anatase TiO2 with 1 Ga for Ti and 1 Cl for O in 16 formula units, lowest arrangement found, stress-free, space group P1, the ideal anatase cell's axes a ≤ b | LDA (remark: not checked against measurements) | a 3.730 Å | cell length b 3.769 Å | length of lattice vector c 9.619 Å | formula-unit volume 33.81 Å3 | max. cell-angle deviation from 90° 0.4 degrees
amorphous In-Ga-Zn oxide (In:Ga:Zn = 3:2:1), O atom (bonded to 3 In and 1 Zn; 2.34 Å from the defect) at an O vacancy holding one H (charge -1; as H on metal; the missing O was bonded to 3 In and 1 Ga; nearest metals Ga at 1.6 Å, In at 1.7 Å, In at 2.3 Å, In at 2.5 Å and Ga at 3.7 Å) | r2SCAN (remark: not checked against measurements; a learned potential made the glass; it may ionize in a larger cell; metals trap two of the electrons, and in HSE06 such forms are almost never as stable as charge +1; without the cell's charged background, about 0.2 eV higher per unit of positive charge; with the core hole its sign may differ) | O 1s BE shift (initial state only) vs. mean O BE of the defect-free film -0.17 eV | O 1s BE shift (initial state only, same atom, defective minus pristine) -0.13 eV
ZrO₂(1̄11) (monoclinic, hydroxylated, 4.5 bridging OH/nm²), band of the O-H stretch of OH bonded to two Zr (6 modes per cell), simulation cell of 1.3 nm² | PBEsol | mean bond distance of the stretching bonds 0.975 Å
the gas-phase dissociative electron attachment e⁻ + C3H6 → C2H3 + CH3⁻, parent molecule: propene | ωB97M-V//ωB97X-D3(BJ) (remark: not checked against measurements) | thermodynamic threshold (T = 0 K) 4.28 eV
the aqueous cleavage of the Si-N bond of Si(NH2)3-NH2 (a cluster model of silicon nitride) by H2O2 (keeping its O-O bond), 3 further explicit waters, etchant at 1 mol/L, associative path | ωB97M-V/SMD//B3LYP-D4 (remark: this method missed its lab check) | electronic complexation energy (reactant complex minus separated reactants) -49.9 kJ mol⁻¹ | Eel(TS1, Si-O formation) − Eel(separated reactants) -5.4 kJ mol⁻¹ | electronic energy of the adduct intermediate relative to the separated reactants -78.9 kJ mol⁻¹ | electronic energy of TS2 (Si-N bond cleavage) relative to the separated reactants -51.6 kJ mol⁻¹ | relative electronic energy of the product complex (separated reactants set to zero) -119.3 kJ mol⁻¹
pristine Mo(110), ordered monolayer of the thiol C11H24S (R-SH → RS* + ½ H2, R = undecyl), surface density 4.77 molecules per nm², 1 in each cell | optB88-vdW on rev-vdW-DF2 geometries (remark: not checked against measurements; noisy by about 0.05 eV) | bare-substrate work function 4.85 eV
gas-phase DI channel e⁻ + GeFI → 2e⁻ + GeF⁺ + I | r²SCAN-D4//ωB97X-D3(BJ) (remark: not checked against measurements) | thermodynamic threshold (T = 0 K) 10.60 eV
aqueous process yielding Si(OH)₂(OSiH₃)(OC(O)(CH₃)) + SiH₃(OH) from CH₃COOH + Si(OH)₂(OSiH₃)₂, undissociated solutes at 1 mol L⁻¹ in pure water, no explicit solvent molecules | ωB97M-V/SMD//B3LYP-D4 (remark: checked against only a few measurements) | reaction free energy at 25 °C 27.6 kJ mol⁻¹ | electronic reaction energy ΔE 23.9 kJ mol⁻¹
InGaZnO₄ (indium gallium zinc oxide) (space group No. 10), nearest-neighbor Si_Ga–N_O pair, Ga and Zn ordered in rows, charge 0, on the O site with 2 Ga at 1.90 Å and 2 Zn at 1.99 to 2.34 Å, atom: Si with 3 O at 1.66 to 1.69 Å and 1 N at 1.70 Å, part of the defect | HSE06 ΔSCF on r²SCAN geometries (remark: such values missed their lab check; the frozen core may make Si's shifts 10 to 20% too large) | Si 2p XPS chemical shift vs. Si on the Ga site (q = +1) -1.00 eV
the gas-phase dissociation MoOCl4⁻ → MoOCl3⁻ + Cl | ωB97M-V//ωB97X-D3(BJ) (remark: not checked against measurements; unsure, as CCSD(T) disagrees) | D(0 K) 3.23 eV
vapor-phase conversion of Pt(CH₃)₂ into PtH(CH₃)₃ via CH₄ oxidative addition | PBE0-D3(BJ)//ωB97X-D3(BJ) (remark: the same calculation in ωB97M-V missed its lab check on transition metals' reaction enthalpies; a species has a lower, rearranged form) | enthalpy change of the reaction at 298 K 87.6 kJ mol⁻¹
solution-phase binding step Cl⁻ + [MoCl₅(H₂O)]⁻ ⇄ [MoCl₆]²⁻ + H₂O (solvent: water) | ωB97M-V/SMD//B3LYP-D4 with 12 explicit outer waters (remark: this method missed its lab check; the method's mean absolute error on like measurements is 1.8 log units; a species may have a lower form) | decadic logarithm of the complexation constant at 25 °C -5.4 | standard Gibbs free energy change for the reaction at 25 °C 31.0 kJ mol⁻¹
amorphous SiO2 with 4.1 OH per nm², reaction O-H* + Ru(EtCp)2 → O-Ru(EtCp)* + EtCpH (Ru(EtCp)2 = bis(ethylcyclopentadienyl)ruthenium) at a full inhibitor layer of butyltrihydroxysilane (bound by Si(nBu)(OH)3 + H* → SiC4H11O2* + H2O; 2.8 per nm²), 1.45 nm² cell | ωB97M-V//r²SCAN+rVV10 (remark: not checked against measurements; one patch of a glass that a learned potential made; the slab has a lower form) | reaction energy before product desorption, relative to the separated reactants 1.45 eV | E(separated products) − E(separated reactants) 1.62 eV
RhH(PF3)4 adsorbed on Al/Rh-terminated RhAl(110) | detailed balance with unit sticking on optB88-vdW//rev-vdW-DF2 (remark: the same calculation in rev-vdW-DF2 missed its lab check on binding energies) | log10 k_des(200 °C) in s⁻¹ 10.0 | log10 k_des(300 °C) in s⁻¹ 11.2 | log10 k_des(400 °C) in s⁻¹ 12.1
[WO₂(C₃H₃O₄)₂(H₂O)] dissolved in water, distorted octahedral, singlet, ligand bound by 3 carboxyl O, protonated at carboxyl O ×2; ligand, in any protonation state: malonate | ωB97M-V/SMD//B3LYP-D4 with no outer waters | HOMO level -10.920 eV | lowest unoccupied MO energy (orbital may be spatially diffuse) 0.206 eV | implicit solvation energy -212.1 kJ mol⁻¹ | electric dipole moment 19.04 D
Al (aluminium) (space group No. 225), point defect Fᵢ, HF and H₂ partial pressures of 1 bar each, compound formation neglected | PBEsol on rescaled r²SCAN geometries (remark: not checked against measurements) | common logarithm of the equilibrium F-to-host atom ratio in solid solution at 100 °C -12.3 | common logarithm of the equilibrium F-to-host atom ratio in solid solution at 400 °C -8.5 | common logarithm of the equilibrium F-to-host atom ratio in solid solution at 800 °C -6.7
gas-phase dissociative ionization e⁻ + 2-C4F6 → CF3CC⁺ (rearranged) + CF3 + 2 e⁻, parent molecule: hexafluoro-2-butyne | r²SCAN-D4//ωB97X-D3(BJ) | thermodynamic threshold (T = 0 K) 15.16 eV
4-atom ruthenium cluster supported on monolayer HfS₂ in the 1T phase, most stable cluster geometry obtained, surface reaction not included | PBEsol (remark: the same calculation in r2SCAN+rVV10 missed its lab check; a much lower form may have been missed; rests on an intact structure that is metastable against reacting with the surface; the flat form isn't level) | energy cost of dividing into two surface-bound clusters with 2 and 2 atoms 1.62 eV
fluorine–antimony neutral-atom pair in isolation, zero of energy at infinitely separated atoms, lowest electronic state obtained | scalar-relativistic CCSD(T) (remark: not checked against measurements) | interaction energy at a separation of 1.8 Å -3.851 eV
diamond (carbon), point defect Cu_C, defect charge -1, spin moment 2 μB, concentration 1·10²⁰ cm⁻³, neglecting scattering by free electrons and holes | HSE06 (partly with r²SCAN force constants) + T-matrix and Boltzmann transport (remark: the same calculation in r2SCAN missed its lab check on dopants that give free carriers; leaves out scattering by the defect's spin or reorientation; rough, as its spin state depends on the k-points) | mean defect-induced phonon scattering rate at 4 THz 4.3 ns⁻¹ | mean defect-induced phonon scattering rate at 6 THz 280 ns⁻¹ | mean defect-induced phonon scattering rate at 8 THz 500 ns⁻¹ | mean defect-induced phonon scattering rate at 12 THz 200 ns⁻¹ | mean defect-induced phonon scattering rate at 16 THz 150 ns⁻¹ | mean defect-induced phonon scattering rate at 24 THz 120 ns⁻¹
gas-phase reaction GeCl3(NH2) → GeCl3 + NH2 | ωB97M(2)//PBE0-D3(BJ) (remark: not checked against measurements) | bond dissociation enthalpy, ΔH_298 360.3 kJ mol⁻¹
MoCo₂B₄ (space group No. 71), lattice parameters a < b < c | r²SCAN + Boltzmann transport with electron-phonon scattering (remark: this method missed its lab check) | phonon-limited electrical resistivity along a at 295 K 10.8 μΩ·cm | electrical resistivity due to phonon scattering at 295 K, current along b 8.84 μΩ·cm | electrical resistivity due to phonon scattering at 295 K, current along c 14.7 μΩ·cm | electron-phonon resistivity ρe-ph at 295 K (inverse of the orientationally averaged conductivity) 11.0 μΩ·cm | λ_mfp at 295 K, from ρλ/ρe-ph 13.5 nm
bare W(110) surface, reaction AlCl3 → AlCl2* + Cl* at a full inhibitor layer of butanethiol (bound by BuSH → C4H9* + S* + ½ H2; 2.7 per nm²), less one molecule per cell,, cell footprint 1.48 nm², gas pressure set to 10 Pa | transition-state theory on rev-vdW-DF2//r²SCAN+rVV10 (remark: not checked against measurements; an upper limit; other bonds change too; with estimated vibrations) | log10 of the net rate per site in s⁻¹ at 150 °C, ignoring competing reactions 4.3 | log10 of the net rate per site in s⁻¹ at 250 °C, ignoring competing reactions 4.3 | log10 of the net rate per site in s⁻¹ at 350 °C, ignoring competing reactions 4.3
the gas-phase dissociative electron attachment e⁻ + IrS → Ir⁻ + S | r²SCAN-D4//ωB97X-D3(BJ) (remark: not checked against measurements) | thermodynamic threshold (T = 0 K) 3.03 eV